crystal, functional, remark, Young's modulus E [GPa], mean bond length [Å], formation energy relative to the pure elements [eV/atom], pressure (p) [GPa]
a-Si₀.₇₇H₀.₂₃ (2.113 g/cc), r²SCAN+rVV10, a learned potential made the glass, 84.6, 2.344, 0.223, 1.4